Simulation summary

At the DFT (r2SCAN) level, Mn_{Sn} (next to 1 Ge and 3 Sn) in Sn5Ge7 (P3, #143) (site fraction 1/15) shows a density of states within about 0.4 eV of the Fermi level of 0.155 states/eV per atom, a spin polarisation near the Fermi level of 13.54 %, a net spin moment of the cell of 3.991 μB and a largest spin moment on one atom of 4.006 μB.